We ran r²SCAN on a (001)-oriented surface of monoclinic Ba4AgGe in C2/c (film thickness 9.2 Å) and found that its mean distance to the closest neighbouring atom is 3.308 Å, its film thickness t from the outermost nuclear positions is 7.976 Å and its shortest nearest-neighbor distance is 3.202 Å.